First-principles data

Task: estimate the GGA-PBEsol result for tetragonal CsK3Na4Se2Te2 (No. 107).
Answer: electron effective mass m* 0.23 m_e

Q: What does r2SCAN+SOC give for Cd replacing Pd in tetragonal Au2PdSn (No. 119) (1 of 8 replaced) (remark: doubtful: it includes the strain energy of another functional's geometry)?
A: The ΔE_sub is 0.3 eV.

Q: What does GGA-PBEsol give for the rhombohedral Sc4IrNi2 (0001) surface (No. 166) (21.5 Å thick)?
A: The surface energy γ is 1.1 J m⁻².

Q: What does GGA-PBEsol give for Sb replacing Si in K2NiF4-type calcium orthosilicate (1 of 5 replaced)?
A: The total spin magnetic moment of the cell is 0.969 Bohr magnetons and the highest spin moment of any atom is 0.204 Bohr magnetons.

Task: estimate the HSE result for the trigonal Rh3NiAl6 (11-20) surface (No. 156) (8.2 Å thick).
Answer: calculated bandgap 0.0 eV

Task: estimate the GAM result for the (100) surface of PrSF (P4/nmm) (3.9 Å film).
Answer: magnetization M 0.7 μ_B/atom

Q: What does r2SCAN+rVV10 give for the tetragonal Y2NiN2 (0 0 1) surface (No. 139) (11.9 Å thick)?
A: The surface energy γ is 1.9 J m⁻².

Q: What does DFT-LDA give for a neutral vacancy on the Ga sublattice in trigonal Pb3Ga3Ge2SbO14 (No. 150) (46 atoms/cell)?
A: The total spin magnetic moment of the cell is 1 Bohr magnetons and the highest spin moment of any atom is 0.203 Bohr magnetons.

Q: What does DFT-LDA give for a film with its surfaces parallel to the (110) planes of SrCaMgP2 (thickness ≈ 8 Å, indices referred to the ordered cell, Hg substituted for the outermost Ca)?
A: The ionisation energy is 4.1 eV.

Task: estimate the rMS-RPBEl result for a neutral Al vacancy in SnAl2O4 (Ama2) (42-atom cell).
Answer: calculated largest spacing between adjacent energy levels near the Fermi level 2.212 eV and calculated energy gap between occupied and unoccupied states 0.738 eV

Q: What does HISS give for the (10-11) surface of VSn (P6/mmm) (7.6 Å film)?
A: The N(E) within ~0.2 eV of EF is 0.372 states/eV per atom.

Q: What does BEEF-vdW give for the cubic MnCu2Ga (1 1 0) surface (No. 225) (8.3 Å thick)?
A: The calculated bandgap is 0.0 eV.